Simulation summary

crystal & method & remark & substitutional Ca energy relative to the most stable Ca site there [eV] & energy of the Ca_Rh–v_Rh pair above the most favourable Ca configuration there [eV] & ΔE_int for Ca (interstitial or interstitialcy, relative to the most stable Ca state there) [eV] \\
\hline
grain boundary diffusion of Ca along the Σ5 (210)[001] symmetric tilt grain boundary in fcc Rh & r2SCAN meta-GGA & this method missed its lab check & 0.48 & 0.00 & 1.49 \\